Computed values

molybdenite (MoS2) [P6_3/mmc, No. 194], oxygen-hydrogen pair (O_S–H_i), 2H polytype, at the measured lattice, charge 0, Cs symmetry, local vibrational mode: the 2nd highest of 4, a bend or wag of H across its bond to O; r2SCAN meta-GGA; harmonic frequency shift on replacing the defect's hydrogen with deuterium: -187.7 1/cm; harmonic H/D frequency ratio with the defect's H replaced by D: 1.306; Δω_harm (¹⁶O → ¹⁸O at the defect O): -5.6 1/cm
baddeleyite-type HfO2, lutetium-sulfur pair (Lu_Hf–S_O), charge +3, at a 3-fold site of O, C1 symmetry, local vibrational mode: the highest of 2, mainly a stretch of O-S; r2SCAN meta-GGA (remark: its lab check passed, but had no case like this); harmonic isotope shift for ³²S → ³⁴S at the S atom of the defect: -9.4 1/cm; harmonic isotopic shift on replacing ¹⁶O with ¹⁸O at a site 1.57 Å from the defect's S: -25.9 1/cm
alpha-Al2O3 [R-3c, No. 167], carbon-carbon pair (C_Al–C_Al), charge -2, Ci symmetry, local vibrational mode: the highest of 5, shared by the defect's C and C; r2SCAN meta-GGA (remark: its lab check passed, but had no case like this); harmonic isotopic shift Δν of the doubly labelled ¹³C₂ defect relative to the ¹²C₂ defect: -71.7 1/cm
ZB InP, magnesium-silicon pair (Mg_In–Si_In), charge 0, Cs symmetry, local vibrational mode: the 7th highest of 12 found about its light atoms, mostly of atoms other than the defect's Si and Mg, in a phonon gap; r2SCAN meta-GGA (remark: its lab check passed, but had no case like this; further local modes may be missing); ²⁴Mg → ²⁶Mg isotope shift of the harmonic frequency (defect Mg atom substituted): -0.5 1/cm
2H-AlN, boron-zirconium pair (B_Al–Zr_Al), charge -1, Cs symmetry, local vibrational mode: the highest of 2, mainly a stretch of N-B; r2SCAN meta-GGA; harmonic vibrational frequency shift on substituting ¹⁰B for the defect's ¹¹B: 34.9 1/cm; harmonic ¹⁴N → ¹⁵N isotope shift for an N atom 1.44 Å from the defect B atom: -12.5 1/cm
wurtzite GaN [P63mc], Mn on Ga's site next to Si on Ga's site, charge +1, Cs symmetry, local vibrational mode: the 5th highest of 8, mostly of atoms other than the defect's Si, in a phonon gap; r2SCAN meta-GGA (remark: its lab check passed, but had no case like this); harmonic vibrational frequency shift on substituting ³⁰Si for the defect's ²⁸Si: -0.8 1/cm; harmonic ¹⁴N → ¹⁵N isotope shift for an N atom 1.75 Å from the defect Si atom: -8.5 1/cm
zinc-blende GaAs [F-43m, No. 216], tellurium-hydrogen pair (Te_As–H_i), charge 0, C3v symmetry, local vibrational mode: the 2nd highest of 2, a bend or wag of H across its bond to Ga, 2-fold degenerate; r2SCAN meta-GGA; harmonic frequency shift on replacing the defect's hydrogen with deuterium: -215.7 1/cm; harmonic H/D frequency ratio with the defect's H replaced by D: 1.406
ordered Hf0.5Zr0.5O2 [Pc, No. 7], tungsten-hydrogen pair (W_Hf–H_i), polar orthorhombic phase, Hf and Zr in alternate (001) planes, charge 0, C1 symmetry, local vibrational mode: the 3rd highest of 3; r2SCAN meta-GGA; harmonic frequency shift on replacing the defect's hydrogen with deuterium: -328.7 1/cm; harmonic H/D frequency ratio with the defect's H replaced by D: 1.374